Compound	Space group	System	Functional	Remark	Result
tetragonal thallium magnesium tin selenide (Tl2MgSnSe4)	#121	-	HSE06 hybrid DFT	-	hole Fermi surface complexity factor (HSE06) 1.7; smallest principal hole effective mass (HSE06) 0.32 mₑ; HSE06 hole effective mass along the heaviest direction 2.64 mₑ; smallest HSE06-calculated vertical energy distance from the hole band to the next band near the VB edge 0.95 eV; assured hole Fermi surface complexity factor (HSE06) 1.7; assured hole density-of-states effective mass (HSE06) 0.66 mₑ
(111) orthorhombic ordered In2Se0.5S2.5 surface	#59	-	band alignment (HSE06, as a correction to r2SCAN+rVV10)	about 0.6 eV more on a face of like energy; a learned potential puts a cut that couldn't be used 0.05 J/m² lower; the crystal distorts in a learned potential	VBO for holes coming from CdTe (HSE06, most stable face) 0.89 eV
tetragonal scandium iridium silicide (Sc3Ir5Si2)	#127	(111) facet	r2SCAN+rVV10	-	work function φ 4.28 eV
(321) cubic La-Ni-Ga compound La3Ni4Ga4 surface	#217	-	r2SCAN meta-GGA	-	specific surface energy 1.28 J/m2
monoclinic BiSbO4	-	-	r2SCAN meta-GGA	-	ρ 7.69 g/cc; cohesive energy 3.78 eV/atom
PbZn15O16	Cm	-	B3LYP	-	calculated band gap with SOC 2.64 eV; ρ 5.89 g/cc; energy relative to competing phases 39 meV atom⁻¹
monoclinic thallium hafnium telluride (Tl2HfTe3)	#11	-	HSE06 hybrid DFT	-	calculated smallest valence-to-conduction band separation at the same k-point 0.65 eV; calculated band gap with SOC 0.43 eV; ρ 7.76 g/cc; energy relative to competing phases -8 meV atom⁻¹
(10-1) monoclinic ordered Mg0.75Zn0.25O surface	#8	-	r2SCAN meta-GGA	-	specific surface energy 1.41 J/m2
pyroxene SrMnGe2O6	-	-	r2SCAN+U	-	average volume per atom 13.1 A^3/atom
Ta2Ru3Pd3	Pmmm	-	r2SCAN meta-GGA	-	heat of formation -0.32 eV/atom
Sr3RhZn3	C2/m	-	r2SCAN meta-GGA	-	average volume per atom 27.1 A^3/atom
rhombohedral holmium scandium oxide (Ho3ScO6)	#148	-	a calculation of effective masses (r2SCAN on HSE06's structure, without spin-orbit coupling)	-	minimum directional electron effective mass 0.50 mₑ; maximum directional electron effective mass 0.58 mₑ; electron density-of-states effective mass 0.53 mₑ; splitting between the lowest and next conduction bands at the conduction band minimum 0.39 eV; minimum interband spacing to the next-higher band over near-edge electron states 0.32 eV; splitting between the spin-up and spin-down conduction band minima 0.00 eV